Q: What does ωB97M-V//ωB97X-D3(BJ) give for the gas-phase dissociation WCl2(NH2)⁻ → WCl(NH2) + Cl⁻ (remark: not checked against measurements; a ground state's spin is unsure)?
A: The dissociation energy at 0 K is 2.09 eV.